Computed values

Q: What does LAK ΔSCF on r2SCAN geometries give for a Ga atom (with a share of the trapped electrons; neighbours O at 1.88, 1.88 and 1.93 Å; nearest metal In at 2.64 Å; 2.56 Å from the defect) at interstitial H (charge -1; as a hydroxyl; nearest metals Zn at 2.4 Å, Zn at 2.4 Å, In at 2.5 Å, Ga at 2.6 Å and In at 2.6 Å) in amorphous InGaZnO4 (cooled at 270 K/ps) (remark: not checked against measurements; a learned potential made the glass; metals trap two of the electrons, and in HSE06 such forms are almost never as stable as charge +1; without the cell's charged background, about 0.2 eV higher per unit of positive charge)?
A: The Ga 2p binding energy relative to the average for gallium in the defect-free film is -0.40 eV.

Task: estimate the r2SCAN on r2SCAN+rVV10 geometries result for a C atom (in C2H5; bonded to 3 H and C) of reacted AlEt3 (split into C4H10Al (on O) and C2H5 (on Si)) on amorphous SiO2 surface at a coverage of 4.1 Si-CH3 groups per nm² (coverage 0.69 per nm²) (remark: one small patch, and a learned potential made the glass; other products may be lower).
Answer: Bader charge on C in the ground state 0.04 e, net Bader charge of the core-ionized carbon atom, core-hole charge included -1.11 e and adsorbate Bader electron gain in the core-hole state (overstates charge transfer) 0.12

Task: estimate the r2SCAN+rVV10 result for the reaction [CH3O3S]* + MoCl5 → Cl* + [CH3O3S]MoCl4* at a full inhibitor layer of methanesulfonic acid (bound by MeSO3H → CH3SO3* + ½ H2; 5.9 per nm²), less one molecule per cell, on bare Mo(110) surface (1.54 nm² cell) (remark: not checked against measurements; the reference layer relaxed to a lower form).
Answer: reaction energy before product desorption, relative to the separated reactants -1.96 eV

Q: What does RPBE//rev-vdW-DF2 give for CHOH adsorbed on the Ru(0001) surface at an ethylbenzene precoverage of 1.3 nm⁻² (1.59 nm² cell, PhEt: ethylbenzene) (remark: the same calculation in rev-vdW-DF2 missed its lab check on clean surfaces; an adsorbed state may be short-lived; the clean surface's cell may differ in width)?
A: The change in E_ads with respect to the pristine surface (positive = less strongly bound) is 0.37 eV.

Q: What does r2SCAN ΔSCF on r2SCAN+rVV10 geometries give for an N atom (bonded to 2 C, and to Hf of the surface) of intact adsorbed pyridine on HfO2(-111) (monoclinic, hydroxylated, 2.3 terminal OH nm⁻² + 2.3 bridging OH nm⁻²) (coverage 0.76 per nm²) (remark: not checked against measurements)?
A: The core-level N 1s binding-energy shift (relative to N bonded to 2 C in gaseous pyridine) is 0.55 eV, the initial-state part of the N 1s shift (relative to N bonded to 2 C in gaseous pyridine) is 1.96 eV and the final-state (screening) part of the N 1s shift (relative to N bonded to 2 C in gaseous pyridine) is -1.41 eV.